{"formula": "I1 Ir1 Te1", "sg": "P3m1", "xc": "rev-vdW-DF2", "remark": "doubtful: two programs disagree under rev-vdW-DF2", "me* [m0]": 0.42}
{"formula": "Bi1 Ge1 In1 S1", "sg": "P3m1", "xc": "mBEEF", "me* [m0]": 0.32}
{"formula": "ordered MnS0.5Te0.5", "sg": "Pmn21", "case": "1.5 GPa", "xc": "DFT-PBEsol", "frequency of the lowest Γ-point optical mode (negative values denote imaginary frequencies) [cm⁻¹]": 37.92}
{"formula": "Ag1 Au1 Ca2 Te6 Y2", "sg": "Amm2", "case": "+2% biaxial (001) strain at constant perpendicular cell length", "xc": "DFT-PBEsol", "elastic strain energy [meV atom⁻¹]": 6.738, "average in-plane normal stress (+ tensile, − compressive) [GPa]": 1.837}
{"formula": "ordered AlP0.25As0.75", "sg": "I-42m", "xc": "DFT-r2SCAN", "ΔEf [eV per atom]": -0.7}
{"formula": "Al1 As2 B1 Ga1 In1 N2", "sg": "P1", "xc": "PET-MAD-S 1.6 (machine-learned potential)", "θD from elastic constants [K]": 374.1}
{"formula": "Sb1 Se1 Y2", "sg": "C2/m", "xc": "MACE-MPA-0 (machine-learned potential)", "mean atomic volume [Å^3/atom]": 27}
{"formula": "Ag1 Rh2 Zr1", "sg": "P4/mmm", "xc": "DFT-r2SCAN", "volumetric mass density [g/cc]": 10.53, "average nearest-neighbor distance [angstrom]": 2.787, "lattice constant a [angstrom]": 4.128, "lattice parameter c [angstrom]": 3.746, "⟨d⟩ from the Ag site to its 12 NNs [angstrom]": 2.831}
{"formula": "ordered MoGe0.5Si1.5", "sg": "P4mm", "xc": "DFT-PBEsol", "direction-averaged ρλ [10⁻¹⁶ Ω m²]": 53.79, "in-plane ρλ product [10⁻¹⁶ Ω m²]": 61.22, "ρλ along the c-axis [10⁻¹⁶ Ω m²]": 43.28, "Hill-averaged Poisson ratio": 0.163, "vL (polycrystal) [km s⁻¹]": 7.975, "polycrystalline transverse sound velocity [km s⁻¹]": 5.059}
{"formula": "Cd2 Ga1 Li1 S4", "sg": "I-42m", "case": "+3% equibiaxial strain in (001)", "xc": "DFT-PBEsol", "mean atomic volume [Å^3/atom]": 23}
{"formula": "Li2CdSnBr6", "sg": "R3", "xc": "DFT-r2SCAN", "frequency of the lowest Γ-point optical mode (negative values denote imaginary frequencies) [cm⁻¹]": 50.86, "mean electronic dielectric constant ε∞": 4.246, "long-wavelength index of refraction (isotropic average)": 2.061}
{"formula": "Ag2Rh5", "sg": "I4/mmm", "case": "+3% uniaxial strain along [001]", "xc": "DFT-r2SCAN", "mean atomic volume [Å^3/atom]": 15}